When a Pt_{Nb} center in C15 NbCo2 [Fd-3m] (1 of 8 replaced) is calculated with r2SCAN, the mean density of states in a window of roughly ±0.4 eV centred on EF is 1.061 states/eV per atom, the spin polarisation of the electronic states near the Fermi level is -16.02 %, the net spin magnetisation per cell is 28.2 μ_B and the largest on-site spin moment is 1.883 μ_B.
We ran HSEsol on Sb substituting for W (site 1 of 3) in TaW3S5Se3 [P3m1] (1 in 9) and found that its mean density of states in a window of roughly ±0.4 eV centred on EF is 0.220 states/eV per atom.
When Ti2Mo3Si4 [P21/c] is calculated with r²SCAN+SOC, the mean density of states in a window of roughly ±0.4 eV centred on EF is 0.652 states/eV per atom.
When a Cu_{Zn} center in Ir1 Mg6 Zn1 [I4/mmm] (1 of 9 replaced) is calculated with r2SCAN, the mean density of states in a window of roughly ±0.4 eV centred on EF is 0.293 states/eV per atom.
When a V_{Y}⁰ center (8-fold site) in Ca1 Mg5 Y4 [P4/mmm] (40-atom simulation cell) is calculated with HSE06, the mean density of states in a window of roughly ±0.4 eV centred on EF is 0.783 states/eV per atom.
When Br5 Cl1 Cs2 Ta1 [I4mm] is calculated with HLE17, the mean density of states in a window of roughly ±0.4 eV centred on EF is 0.874 states/eV per atom.
When Ge1 S1 Se3 Zr1 [P1] is calculated with LDA, the mean density of states in a window of roughly ±0.4 eV centred on EF is 0.222 states/eV per atom.
When a neutral Nb vacancy in TaNb4Ga3 [C2/c] (32-atom cell) is calculated with r2SCAN, the mean density of states in a window of roughly ±0.4 eV centred on EF is 0.605 states/eV per atom.
We ran PBEsol on ZrNbSe3Te [Pm] and found that its mean density of states in a window of roughly ±0.4 eV centred on EF is 0.523 states/eV per atom.
When a Bi_{Nb} center (6-fold site) in ordered NbWS3.5Te0.5 [Cm] (1 of 8 replaced) is calculated with r²SCAN+SOC (remark: doubtful: the cells may differ in a second way, such as a distortion that only some of them made, so their differences needn't come from the stated change), the mean density of states in a window of roughly ±0.4 eV centred on EF is 0.342 states/eV per atom.
We ran r2SCAN on a Ge_{Co} center in Co2 Si2 Zr1 [I4/mmm] (1 of 10 replaced) and found that its mean density of states in a window of roughly ±0.4 eV centred on EF is 0.523 states/eV per atom.
When a Rh_{Ti} center in cubic Laves phase TiCo2 (1 of 8 replaced) is calculated with HSE06 (remark: doubtful: the average over energy may be far from the value at the Fermi level itself, and can even change the other way), the mean density of states in a window of roughly ±0.4 eV centred on EF is 0.751 states/eV per atom.